Computed values

According to DFT-PBEsol, Mo substituting for vanadium in TaVC (P-3m1, No. 164) (substituted fraction x = 1/8) has a density of states N(E) averaged over approximately EF ± 0.4 eV of 0.448 states/eV per atom. At the r2SCAN+SOC level, WGeSi (C2/m, No. 12) shows a density of states N(E) averaged over approximately EF ± 0.4 eV of 0.159 states/eV per atom. At the DFT-PBE level, Cl substituting for S in a sheet of tantalum(IV) sulfide (substituted fraction x = 1/24) shows a density of states N(E) averaged over approximately EF ± 0.4 eV of 0.360 states/eV per atom. According to DFT-PBEsol, Ru3Pt (Imm2, No. 44) has a density of states N(E) averaged over approximately EF ± 0.4 eV of 1.079 states/eV per atom. At the r2SCAN+rVV10 level, tungsten mononitride(10-10) (P6_3mc, No. 186) (d_slab = 5.0 Å) (remark: doubtful) shows a density of states N(E) averaged over approximately EF ± 0.4 eV of 0.747 states/eV per atom. According to LAK, a neutral Li self-interstitial in 9R metallic lithium (supercell size: 48 atoms) has a density of states N(E) averaged over approximately EF ± 0.4 eV of 0.383 states/eV per atom. At the DFT-PBE level, Li2IrOsO6 (R-3, No. 148) shows a density of states N(E) averaged over approximately EF ± 0.4 eV of 0.460 states/eV per atom. At the r2SCAN+rVV10 level, Y3Ag2AuMg3 (Amm2) shows a density of states N(E) averaged over approximately EF ± 0.4 eV of 0.810 states/eV per atom. At the DFT-PBEsol level, TaMoN2 (P3, No. 143) shows a density of states N(E) averaged over approximately EF ± 0.4 eV of 0.496 states/eV per atom. At the DFT-PBE level, Cl substituting for S (next to 1 Ta and 2 W) in a sheet of TaWS4 (6.25% Cl) shows a density of states N(E) averaged over approximately EF ± 0.4 eV of 0.338 states/eV per atom. At the DFT-PBEsol level, Mn substituting for Nb in TaNbCoAl (F-43m, No. 216) (substituted fraction x = 1/8) shows a density of states N(E) averaged over approximately EF ± 0.4 eV of 1.202 states/eV per atom, a spin polarization near the Fermi level of -15.48 %, a total magnetic moment per cell of 8.727 μB and a maximum spin magnetic moment on a single atom of 0.764 μB. According to optB88-vdW, a neutral H vacancy defect in lutetium dihydride (I4/mmm, No. 139) (-2% biaxial strain in the (001) plane, 24-atom supercell) has a density of states N(E) averaged over approximately EF ± 0.4 eV of 0.236 states/eV per atom. According to DFT-PBEsol, a neutral Sr-on-Bi antisite in Sr4Bi3 (I-43d) (28-atom cell) has a density of states N(E) averaged over approximately EF ± 0.4 eV of 0.146 states/eV per atom. According to DFT-PBE, As substituting for C (next to 3 Si and 1 Ta) in TaSiC2 (P63mc) (1 in 16) has a density of states N(E) averaged over approximately EF ± 0.4 eV of 0.344 states/eV per atom. At the PBEsol+SOC level, Ag2AuSn (P3m1) (remark: doubtful) shows a density of states N(E) averaged over approximately EF ± 0.4 eV of 0.318 states/eV per atom. At the DFT (r2SCAN) level, neutral Pt on the Ge site in Pt4GeSi (C2/m, No. 12) (supercell size: 24 atoms) shows a density of states N(E) averaged over approximately EF ± 0.4 eV of 0.384 states/eV per atom.